Simulation summary

clean (2×4)-reconstructed (001) surface of GaP with mixed dimers, reaction SiH4(g) → SiH3* + H* (dissociative adsorption; SiH3 goes to the P atom and H to the Ga atom) at the two atoms of one dimer (bare Ga and bare P), 2.36 nm² cell; HSE06-D3(BJ)//r2SCAN+rVV10 (remark: not checked against measurements); adsorption energy before reaction (negative if bound) -0.30 eV; reaction energy relative to the separated reactants -1.03 eV
alpha-SnO, interstitial Si; r2SCAN+rVV10 (remark: a lower state may be missing; the spin is unsure); number of singly occupied orbitals in the +1 charge state 1; Si site-projected magnetic moment inside the PAW augmentation sphere, defect charge +1 0.00 μ_B
a-TiO<sub>2</sub> slab with 4.1 surface OH per nm², H2O adsorbed on a full inhibitor layer of acetic acid (bound by AcOH + OH* → C2H3O2* + H2O; 4.1 per nm²), 1.46 nm² cell; rev-vdW-DF2//r2SCAN+rVV10 (remark: r2SCAN+rVV10 missed its lab check on layers' densities and losses; includes a rearrangement of the surface; one patch of a glass that a learned potential made); non-dissociative adsorption energy (negative if bound) -0.67 eV
gaseous PH2Ph, name: phenylphosphine; binary-encounter-Bethe (BEB) theory on Hartree-Fock orbitals with an ωB97M-V threshold (remark: not checked against measurements); maximum of the total ionization cross section σ<sub>ion</sub>(E) for electron collisions 16.6 Å²; electron energy at which the ionization cross section peaks 70 eV
amorphous phase of In-Ga-Zn-O with 10:1:1 cation stoichiometry, O atom (bonded to 4 In; 3.00 Å from the defect) at an O vacancy holding one H (charge +1; as H on metal; the missing O was bonded to 3 In; nearest metals In at 2.0 Å, In at 2.3 Å, In at 2.4 Å, In at 3.1 Å and In at 3.6 Å); DFT (r2SCAN) (remark: not checked against measurements; a learned potential made the glass; without the cell's charged background, about 0.2 eV higher per unit of positive charge; with the core hole its sign may differ); initial-state O 1s core-level binding energy shift relative to the O average in the defect-free film 0.25 eV; O 1s binding energy shift in the initial-state approximation, relative to the same atom without the defect 0.10 eV
diamond cubic Si (space group Fd-3m, no. 227), interstitial Pt, in its lowest form at each charge; hybrid DFT (HSE06); ΔE<sub>f</sub> (q = 0) at a hydrostatic volume change ΔV/V<sub>0</sub> = -1.5% 129 meV; ΔE<sub>f</sub> (q = 0) at a hydrostatic volume change ΔV/V<sub>0</sub> = +1.5% -122 meV; ΔE<sub>f</sub> at -2% biaxial strain in the (001) plane, lowest-energy defect orientation, q = 0 218 meV; ΔE<sub>f</sub> at +2% biaxial strain in the (001) plane, lowest-energy defect orientation, q = 0 -204 meV; strain-induced shift in formation energy for the lowest-energy defect orientation, uniaxial stress along [110], -1% strain, q = 0 44 meV; strain-induced shift in formation energy for the lowest-energy defect orientation, uniaxial stress along [110], +1% strain, q = 0 -52 meV
Sc-doped polar orthorhombic HfO<sub>2</sub> (Pca2₁) with Sc on 18.8% of cation sites and charge-compensating vacancies on 4.69% of O sites, stress-free, one quasi-random Hf26Sc6O61 cell; DFT (LDA) (remark: not checked against measurements; the polar phase is strongly distorted; a more distorted form of the stress-free polar phase is lower); mean optical dielectric constant 5.07
initially bare wurtzite-structure ZnO(10-10) in which each of 3.0 O per nm² has been replaced by 2 F, removal of one surface atom as ZnF2(g), 1.34 nm² cell; RPBE//r2SCAN+rVV10 (remark: not checked against measurements; an upper bound); energy required for removal at the least strongly held site found, any ligands being taken from the surface 2.51 eV
NiSi (space group Pnma, no. 62), N bound to the Si vacancy; RPBE on rescaled r2SCAN geometries (remark: not checked against measurements); log₁₀ c<sub>v</sub> for 50% N trapping at 100 °C (c<sub>v</sub> in vacancies per host atom) -9.4; log₁₀ c<sub>v</sub> for 50% N trapping at 400 °C (c<sub>v</sub> in vacancies per host atom) -5.5; log₁₀ c<sub>v</sub> for 50% N trapping at 800 °C (c<sub>v</sub> in vacancies per host atom) -3.6
interstitial O near the interface of amorphous Al2O3 on amorphous InGaZnO4, 1.5 Å into the amorphous InGaZnO4 from interface 1, bonded to 1 O at charge +2, bonded to 1 Al + 1 Ga at charge -2; HISS (remark: one site in one model; includes a wider rearrangement of the stack; the defect moves or rebonds away from this site; not converged with the cell's size; its depth differs with its charge; the same calculation in HSE06 missed its lab check); effective correlation energy U_eff at charge state -1 -2.89 eV
Cl adatom on Ir(111), 1.7 Cl atoms/nm², most stable site; RPBE on rescaled rev-vdW-DF2 geometries (remark: the same calculation in rev-vdW-DF2 missed its lab check on pure metals); adsorption energy (Cl taken from gaseous HCl minus ½ H2, negative if exothermic) -0.38 eV
individual Ga atom on a free-standing 1H-MoS<sub>2</sub> monolayer in which O occupies one S site of the upper S plane; HSE06+rVV10 on r2SCAN+rVV10 geometries (remark: the same calculation in r2SCAN+rVV10 missed its lab check); E<sub>ads</sub> at the most favorable site, referenced to the isolated atom, positive for binding 1.98 eV; transition-state energy relative to the isolated atom, for passage through the sheet 3.19 eV; relative energy of the deepest site (zero: adatom on pristine sheet) -0.47 eV; transition-state energy of through-layer migration, adatom on the pristine layer as reference 4.69 eV
Al_Ga accompanied by added F near the interface of an a-SiO<sub>2</sub> layer on a-InGaZnO<sub>4</sub> (model #2), 2.3 Å into the amorphous InGaZnO4 from interface 1; HISS (remark: one site in one model; a metastable level in HSE06; the passivant doesn't stay bonded at the defect; includes a wider rearrangement of the stack; its depth differs with its charge; the same calculation in HSE06 missed its lab check); trap energy E<sub>T</sub> − E<sub>V</sub> for the +1/0 transition, with respect to the a-InGaZnO<sub>4</sub> valence band 2.45 eV
gas-phase reaction IrCp(C2H4)2 + NH3 → Ir(NH2)(C2H4)2 + CpH; transition-state theory on PBE0-D3(BJ) (remark: not checked against measurements; the saddle lies below the separated products; the barrier from the reactants' complex may be much higher); log10(k<sub>obs</sub>/s⁻¹) under pseudo-first-order conditions, 100 Pa co-reactant, 200 °C -15.3; log10(k<sub>obs</sub>/s⁻¹) under pseudo-first-order conditions, 100 Pa co-reactant, 300 °C -11.8; log10(k<sub>obs</sub>/s⁻¹) under pseudo-first-order conditions, 100 Pa co-reactant, 400 °C -9.8
amorphous In-Zn oxide (In:Zn = 1:5), Zn atom (neighbours O at 1.92, 1.93, 1.93 and 1.99 Å; nearest metal Zn at 3.12 Å; 2.47 Å from the defect) at interstitial H (charge +1; as a hydroxyl; nearest metals Zn at 2.5 Å, Zn at 2.5 Å, Zn at 2.5 Å, Zn at 2.6 Å and Zn at 2.7 Å); HSE06 ΔSCF on r2SCAN geometries (remark: not checked against measurements; a learned potential made the glass; without the cell's charged background, about 0.2 eV higher per unit of positive charge); zinc 2p core-level binding energy minus its mean value in the film without defects -0.05 eV
N-substituted 4H-SiC (P63mc, 2.08% of C atoms replaced, dopant density 1.0×10²¹ cm⁻³), periodic array of neutral dopants, site beside 4 Si (quasi-cubic), at the undoped r2SCAN lattice, site symmetry 3m, no spin-orbit coupling; TASK on r2SCAN geometries (remark: the same calculation in HSE06 missed its lab check; another form is close in energy, and other methods may prefer it); computed ΔE<sub>g</sub> (undoped host, same electron density, jellium background) -0.026 eV; Drude effective mass of the pure host with as many conduction electrons on a homogeneous positive background 0.417 mₑ; unscreened plasma frequency of the undoped host with the same number of electrons in a jellium background 1.83 eV
diamond (C), Y at a substitutional site, neutral, 1 unpaired electron; DFT (PBEsol) (remark: from a small supercell, whose images affect the defect strongly; rough, as an atom is too loosely held to be harmonic; rough, as its distortion may be an artifact of one k-point); spring constant for stretching between yttrium and the closest carbon atom 29.4 eV/Å²; bond-stretching force constant between yttrium and its 2nd closest carbon atom 25.0 eV/Å²; Y–C bond-stretching force constant k (3rd closest C atom) 28.0 eV/Å²; Y–C stretching force constant for the 4th nearest C atom 20.7 eV/Å²
SiMe2Cl2 adsorbed on bare C54-TiSi2(001), coverage 0.64 per nm², reacted: split into SiC2H6Cl (on Si and Ti) and Cl (on Ti), 1 Si-Cl bond opened; rev-vdW-DF2 (remark: not checked against measurements; the thin slab distorts; the surface is metastable, as it has a lower form; other products may be lower); reaction energy for chemisorption from the gas, with reaction at the surface (negative = exothermic) -2.25 eV
non-crystalline InGaZnO<sub>4</sub>, O atom (bonded to 1 In and 2 Ga; 2.89 Å from the defect) at interstitial H (charge -1; as a hydroxyl; nearest metals Ga at 2.5 Å, Ga at 2.7 Å, In at 2.8 Å, Ga at 3.2 Å and Zn at 3.2 Å); LAK on r2SCAN geometries (remark: such values missed their lab check; a learned potential made the glass; it may ionize in a larger cell; metals trap two of the electrons, and in HSE06 such forms are almost never as stable as charge +1; includes a lasting rearrangement of the glass); C_Q(¹⁷O) 5.57 MHz
AlMe2(OiPr) adsorbed on TiN(111), with a full layer of NH in the places of the next N, coverage 1.08 per nm², intact; r2SCAN+rVV10 (remark: an idealized termination); shortest bond from adsorbate Al to surface N 1.98 Å; min. d(H···O), H-bond with surface N-H as the donor 1.70 Å; largest change in Al-O bond length on adsorption 0.074 Å; largest change in Al-C bond length on adsorption 0.048 Å
amorphous SiO<sub>2</sub> capped with amorphous ZrO<sub>2</sub>, mean line of the regular O atoms inside the amorphous ZrO2 in a stack; PBEsol on HSE06 geometries (remark: one small model of the interface); std. dev. over atoms of the initial-state O 1s BE shift 0.23 eV
isolated neutral Tc–Hg diatomic system, lowest electronic state found, spin-unrestricted; scalar-relativistic LDA (remark: unlike r2SCAN's); net number of unpaired spins at a separation of 0.8 Å 1; net number of unpaired spins at a separation of 2 Å 3
a free-standing (001) film of 3 cation layers cut from polar orthorhombic (Pca21) HfO2, polar axis c, with 2 H2O taken up on each face and 1 × (H⁺ taken off on the positive face and H⁺ added on the negative face) per 26 Å² cell; r2SCAN+rVV10 (remark: not checked against measurements); average metal–oxygen bond distance for O bonded to 3 cations at the negatively poled surface 2.09 Å; average Bader charge of O bonded to 3 cations at the negative polar face -1.31 e; average metal–oxygen bond distance for O bonded to 4 cations at the negatively poled surface 2.18 Å; average Bader charge of O bonded to 4 cations at the negative polar face -1.34 e; mean metal–OH distance for OH bonded to 1 metal atom at the negative polar face 2.14 Å; Bader charge averaged over OH species bonded to 1 cation at the surface with negative bound charge -0.69 e
Co (space group Fm-3m, no. 225), isolated 0.52 nm thick (100) slab, 3 atomic layers, 300 K, current along [001]; RPBE on rescaled PBEsol geometries (remark: not checked against measurements); ballistic conductance per unit width G/W 10.7 G₀/nm; G<sub>ballistic</sub>/A 1.56 ×10¹⁵ S/m²; ballistic conductance per area normalized to the bulk value 0.950; σ/σ<sub>bulk</sub> (same constant τ) 1.10; relative contribution of the majority spin channel to the total ballistic conductance 36 %